With r2SCAN+rVV10, we obtain for Ag₃NbTe₂S₂ (space group Cmm2) an average net Bader charge per Ag atom of 0.21 e, an average net Bader charge per Nb atom of 1.57 e, an average net Bader charge per Te atom of -0.35 e and an average net Bader charge per S atom of -0.76 e.
With DFT-r2SCAN, we obtain for Y₂RuIr (space group Fm3̄m) an occupation n_4d per Y atom of 2.1, an EF-referenced center of mass of the occupied Y 4d partial DOS of -2.19 eV, an occupation n_4d per Ru atom of 7.5, an EF-referenced center of mass of the occupied Ru 4d partial DOS of -1.47 eV, an occupation n_5d per Ir atom of 8.1 and an EF-referenced center of mass of the occupied Ir 5d partial DOS of -2.37 eV.
Calculations on Hf3PtAl3Si2 (space group P-62m) with DFT-r2SCAN yield an ε″ (interband, 3 eV) of 17 and an ε″ (interband, 5 eV) of 11.
Calculations on Sc3Hf3TiN8 (space group R-3m) with DFT-r2SCAN yield an unscreened Drude plasma frequency ħω_p of 3.82 eV, a lowest plasmon excitation energy of 14.29 eV, a solar absorptivity of the opaque material of 66 %, a T_vis of a 10 nm film of 76 %, a hyperbolic bandwidth of 0.00 eV and an absorptive part ε2 of the interband dielectric function averaged from 800 to 2500 nm of 0.78.